Computed values

r2SCAN-D4//ωB97X-D3(BJ) gives the gas-phase DEA reaction H₃PO₃ + e⁻ → PO(OH)₂⁻ + H (parent molecule: phosphonic acid) (remark: not checked against measurements) a 0 K thermochemical threshold energy of 1.58 eV.

ωB97M-V//ωB97X-D3(BJ) predicts that the gas-phase dissociative ionization e⁻ + CoMe(CO)2 → CoMe(CO)⁺ + CO + 2 e⁻ (remark: not checked against measurements; unsure, as CCSD(T) disagrees) has a 0 K thermochemical threshold energy of 8.48 eV.

r2SCAN-D4//ωB97X-D3(BJ) predicts that the gas-phase dissociative ionization e⁻ + AlOCl → AlCl + O⁺ + 2 e⁻ (remark: not checked against measurements) has a 0 K thermochemical threshold energy of 18.24 eV.

ωB97M-V//ωB97X-D3(BJ) gives the gas-phase dissociative electron attachment e⁻ + SnF4(CO) → SnF4⁻ + CO (remark: not checked against measurements) a 0 K thermochemical threshold energy of -2.23 eV.

ωB97M-V//ωB97X-D3(BJ) predicts that the gas-phase dipolar dissociation e⁻ + Mo(C₂H₄)(CO)₃ → Mo(C₂H₄)(CO)₂⁻ + CO⁺ + e⁻ (remark: not checked against measurements) has a 0 K thermochemical threshold energy of 14.99 eV.

PBE0-D3(BJ)//ωB97X-D3(BJ) gives the gas-phase dissociative ionization e⁻ + InMeI → InI + CH3⁺ + 2 e⁻ (remark: not checked against measurements) a 0 K thermochemical threshold energy of 10.68 eV.

r2SCAN-D4//ωB97X-D3(BJ) gives the gas-phase DEA reaction NbS₂ + e⁻ → NbS⁻ + S (remark: not checked against measurements; a ground state's spin is unsure) a 0 K thermochemical threshold energy of 4.04 eV.

B2GP-PLYP-D3(BJ)//ωB97X-D3(BJ) predicts that the gas-phase dissociative electron attachment e⁻ + HfCl3(NHtBu) → HfCl3⁻ + NHtBu (remark: not checked against measurements) has a 0 K thermochemical threshold energy of 3.33 eV.